Simulation summary

DFT-r2SCAN run on tungstia (P4/nmm, #129) (remark: doubtful: it includes the strain energy of another functional's geometry) finished: formation enthalpy = -2.30 eV atom⁻¹ [observed: WO3 (yellow, P21/c): formation enthalpy = -840 kJ/mol (298 K)]
DFT-PBE run on GaAlInScN4 (P2/m, #10) (remark: doubtful: it includes the strain energy of another functional's geometry) finished: formation enthalpy = -0.60 eV atom⁻¹
DFT-PBE run on NaNi3B (P6/mmm) finished: formation enthalpy = -0.03 eV atom⁻¹
PET-OMat-S (machine-learned potential) run on Ga4NPAs2 (P-42m, #111) finished: formation enthalpy = -0.23 eV atom⁻¹
MACE-MPA-0+D3(BJ) (machine-learned potential) run on GaSc3Y2N6 (Cm, #8) finished: formation enthalpy = -1.63 eV atom⁻¹
SevenNet-l3i5 (machine-learned potential) run on lithium calcium orthosilicate (P-3m1, #164) (remark: doubtful: it includes the strain energy of another functional's geometry) finished: formation enthalpy = -2.06 eV atom⁻¹
MACE-MPA-0 (machine-learned potential) run on AlZr4C3 (P6_3/mmc, #194) finished: formation enthalpy = -0.80 eV atom⁻¹
DFT-PBE run on NbTaP2 (P3m1, #156) finished: formation enthalpy = -0.16 eV atom⁻¹
DFT-PBEsol run on Co2AgTa (P4/mmm, #123) finished: formation enthalpy = 0.04 eV atom⁻¹
DFT-r2SCAN run on Zn3PtSe3Te (P4/mmm, #123) finished: formation enthalpy = -0.36 eV atom⁻¹
SCAN run on V3NbO8 (C2/m, #12) (remark: doubtful: it includes the strain energy of another functional's geometry) finished: formation enthalpy = -2.71 eV atom⁻¹
DFT-PBE run on hafnium(III) nitride (P6_3/mmc, #194) finished: formation enthalpy = -1.72 eV atom⁻¹ [observed: HfN (Fm-3m): formation enthalpy = -369.3 kJ/mol (298 K)]
DFT-PBEsol run on HfZrNb2O8 (Pmm2) finished: formation enthalpy = -3.00 eV atom⁻¹
vdW-DF-C09 run on In4Se3S (P3m1, #156) finished: formation enthalpy = -0.54 eV atom⁻¹
DFT-PBEsol run on Al4As3Sb (P3m1, #156) finished: formation enthalpy = -0.32 eV atom⁻¹
MACE-MPA-0+D3(BJ) (machine-learned potential) run on GaAlIn2Y2N6 (Pm, #6) finished: formation enthalpy = -0.73 eV atom⁻¹
DFT-PBE run on TaCrN2 (P4/mmm, #123) finished: formation enthalpy = -0.72 eV atom⁻¹
DFT-PBEsol run on TaVO4 (Cmmm) (remark: doubtful: it includes the strain energy of another functional's geometry) finished: formation enthalpy = -2.59 eV atom⁻¹
DFT (LDA) run on Mn6GaSn (P-6m2) (remark: not the ground state; doubtful: it includes the strain energy of another functional's geometry) finished: formation enthalpy = 0.20 eV atom⁻¹
DFT-PBEsol run on Cd5S4Te (R3m, #160) finished: formation enthalpy = -0.55 eV atom⁻¹
DFT-PBE run on TaSbS5 (I4mm, #107) finished: formation enthalpy = -0.18 eV atom⁻¹
DFT-r2SCAN run on TiZrSi2 (Pmmm, #47) (remark: doubtful: it includes the strain energy of another functional's geometry) finished: formation enthalpy = -0.50 eV atom⁻¹
DFT (LDA) run on NbKS3 (R3m, #160) finished: formation enthalpy = -1.12 eV atom⁻¹
WC run on Ta2Ti2ZrN5 (R3m, #160) (remark: doubtful: it includes the strain energy of another functional's geometry) finished: formation enthalpy = -1.58 eV atom⁻¹